Simulation summary

When Y7Ni2Zn (P4/mbm) is calculated with r²SCAN, the intraband plasma frequency is 2.07 eV, the rms electron group velocity at EF is 1.94 ×10⁵ m/s, the ρ0 × λ is 25.4 ×10⁻¹⁶ Ω m², the smallest intraband plasma frequency is 1.77 eV, the ωp,max is 2.56 eV and the ρ0λ along the best axis is 17.8 ×10⁻¹⁶ Ω m².
We ran r²SCAN on Sr2RhGa2 (No. 12) and found that its Sr 4d partial density of states at the Fermi level per eV per Sr atom is 0.39, its Rh 4d partial density of states at the Fermi level per eV per Rh atom is 0.47, its Ga 4s partial density of states at the Fermi level per eV per Ga atom is 0.031 and its Ga 4p partial density of states at the Fermi level per eV per Ga atom is 0.60.
We ran r²SCAN on Pd6Ge2Si (No. 189) (remark: metallic, and in good metals electrons carry most of the heat) and found that its electronic contribution to the thermal conductivity (WF law, PBEsol, 300 K) is 42 W m-1 K-1, its bulk/shear modulus ratio is 3.37, its vl is 4.91 km/s, its transverse sound velocity is 2.26 km/s, its mean acoustic wave velocity is 2.55 km/s, its Debye temperature (ΘD) is 310 K and its minimum phonon thermal conductivity is 0.88 W m-1 K-1.
When Cs3GdO3 (No. 12) is calculated with r2SCAN+rVV10 shifted to the HSE06 gap, the refractive index in the long-wavelength limit is 1.82, the high-frequency dielectric constant is 3.32, the 589 nm refractive index is 1.86, the Δn (long-wavelength limit) is 0.065, the birefringence value (Δn) at λ = 589 nm is 0.071 and the Abbe coefficient is 28.
We ran r2SCAN with spin–orbit coupling on V3NiAu (I4mm) and found that its Ni orbital magnetic moment (spin quantization axis along c) is 0.010 μB and its m_orb(Ni) for M ∥ [110] is 0.008 μB.
When Ag3Cr(NH3)6(CN)6·2H2O (No. 2) is calculated with r2SCAN+rVV10, the conduction-band density-of-states effective mass is 6.3 mₑ, the CB effective density of states at 300 K is 4e+20 cm^-3, the energy separation to the next conduction band of the same spin is 0.01 eV, the separation between the spin-up and spin-down conduction band minima is 0.00 eV, the mh* is 9.5 mₑ and the hole DOS mass mdh is 8.3 mₑ.
When MoNiRu2 (No. 123) is calculated with r²SCAN, the intraband plasma frequency is 6.00 eV, the rms electron group velocity at EF is 5.70 ×10⁵ m/s, the ρ0 × λ is 8.47 ×10⁻¹⁶ Ω m², the smallest intraband plasma frequency is 5.67 eV, the ωp,max is 6.16 eV and the ρ0λ along the best axis is 7.91 ×10⁻¹⁶ Ω m².
When La2YInN (No. 123) is calculated with r2SCAN+rVV10, the reflectance at 450 nm is 43 %, the reflectance at 550 nm is 52 %, the reflectance at 633 nm is 53 % and the reflectance at 650 nm is 54 %.
When Sc3Rh2Al (No. 123) is calculated with r²SCAN, the L* value is 75, the redness (a*) is 1, the color parameter b* is 6 and the C*ab is 7.
When Cs2Zn3SiP4 (No. 21) is calculated with r²SCAN, the calculated smallest direct gap is 0.77 eV.
We ran r²SCAN on SrPt3 (No. 166) and found that its intraband plasma frequency is 3.25 eV, its rms electron group velocity at EF is 3.88 ×10⁵ m/s, its ρ0 × λ is 20.2 ×10⁻¹⁶ Ω m², its smallest intraband plasma frequency is 2.22 eV, its ωp,max is 3.66 eV and its ρ0λ along the best axis is 16.5 ×10⁻¹⁶ Ω m².
We ran r²SCAN on Sc3Pd4P4 (No. 71) and found that its ΔHf is -1.09 eV/atom.